Calculated properties

## ZnGe4Se5 (R3m)
r2SCAN with independent particles and HSE06's gap results
spread of the absorption onset energy E$_{onset}$ between polarisations: 0.00 eV
high-frequency dielectric constant ε$_{∞}$ in the independent-particle approximation: 16.39
photovoltaic efficiency limit for an absorber thickness of 30 nm: 14.3 %
optical absorption coefficient α at 589 nm: 26.85 per μm

## orthorhombic indium monosulfide
r2SCAN with independent particles and HSE06's gap results
spread of the absorption onset energy E$_{onset}$ between polarisations: 0.35 eV
high-frequency dielectric constant ε$_{∞}$ in the independent-particle approximation: 8.34
photovoltaic efficiency limit for an absorber thickness of 500 nm: 10.0 %
optical absorption coefficient α at 589 nm: 0.00 per μm

## AlAs$_{3}$Te$_{6}$ (Cm), gap: HSE06, wavelength: 2000, thickness: 500
r2SCAN with independent particles and HSE06's gap results
spread of the absorption onset energy E$_{onset}$ between polarisations: 0.10 eV
optical absorption coefficient α at 2000 nm: 0.00 per μm
photovoltaic efficiency limit for an absorber thickness of 500 nm: 17.7 %
high-frequency dielectric constant ε$_{∞}$ in the independent-particle approximation: 21.94

## LuCuO$_{3}$ (P$\bar{1}$)
r2SCAN+U+rVV10 with independent particles and r2SCAN+U+rVV10's gap results
spread of the absorption onset energy E$_{onset}$ between polarisations: 0.14 eV
high-frequency dielectric constant ε$_{∞}$ in the independent-particle approximation: 10.38